DFT results

At the EV93 level, YAuSn₂S₄ [No. 10] shows a theoretical energy band gap of 0.00 eV. According to HSE06@PBE, Tl3SeO4F [I4/mcm] (-1.2% uniaxial strain along [001]) has a theoretical energy band gap of 4.07 eV. According to GW (G0W0 from PBEsol), Be₂Cd₃SSe₄ [No. 119] ((001) plane strained biaxially by -3%) has a theoretical energy band gap of 1.65 eV. According to HSE06+D3, C₄H₁₁NO₂S [No. 31] ([100], [001] shear strain component = +1.12%) has a theoretical energy band gap of 7.79 eV.